Calculated properties

compound  space group  system  functional  remark  highest optical phonon frequency at Γ [1/cm]
Cd2GeSiAs4  I-4  -  r²SCAN  without LO-TO splitting  376
Ag3GaP2O8  C2/m  -  GGA-PBEsol  without LO-TO splitting  1097
Zr3MoRu2Si3  Amm2  -  PET-OMat-S (machine-learned potential)  without LO-TO splitting  390
Nb2TiSnS8  P-1  +3% axial strain in the [001] direction  rVV10  without LO-TO splitting  321